First-principles data

At the r2SCAN ΔSCF on r2SCAN+rVV10 geometries level, a Zr atom (in C9H17N2O3Zr; bonded to 2 N and 5 C, and to 2 O of the surface) of the adsorbed product of the step O-Zr(C5H5)(NMe2)2* + O3 → O-Zr(C5H5)(NMe2)(NMeCH2-OOOH)* (earlier: ZrCp(NMe2)3 binds at O-H and loses NMe2 as HNMe2) on surface-hydroxylated m-ZrO2(-111) (4.5 OH_br/nm²) (surface coverage 0.75 nm⁻²) (remark: its lab check passed, but had no case like this; its calibration, in a metal, may not carry over; the product may have lower forms; less sure for a transition metal in a compound) shows a binding energy E_b of the zirconium 3d5/2 level with respect to the vacuum level of the surface without adsorbates (calibrated to one measured line) of 185.74 eV.
At the r2SCAN ΔSCF level, the nearest metal to an H on metal at an O vacancy holding one H (charge -1; with two electrons trapped on metals) in In-Zn-O in the amorphous phase (In:Zn at. ratio 1:2) (remark: not checked against measurements; a learned potential made the glass; most sites may ionize in a larger cell; some sites include a lasting rearrangement of the glass; most sites are probably less stable than at charge +1) shows a 1σ spread of the Zn 2p core-level binding-energy shift over 23 sites where that atom is Zn of 0.19 eV.
At the r²SCAN level, near-interface O vacancy in HfSiO4/Si(001) (7.4 Å into amorphous HfSiO4 from interface 2, the lower Si(001) face against HfSiO4, site bonded to 1 Hf + 1 Si) (remark: one site in one model; not converged with the cell's size; a lower structure may be missing; the same calculation in HSE06 missed its lab check) shows an effective U for charge state +1 of -0.22 eV.
At the ωB97M-V/C-PCM//B3LYP-D4 level, the aqueous oxidation of the Si-H bond of SiH(CH3)2-H (a cluster model of hydrogen-rich SiC or SiCO) by H2O2 (extra explicit H2O: 3, etchant: 1 mol/L, path: alternative to lowest found, mechanism: multistep oxidation) (remark: this method missed its lab check) shows a Δ‡G at 25 °C (greatest increase from the reactants or any preceding local minimum) of 173.7 kJ mol⁻¹.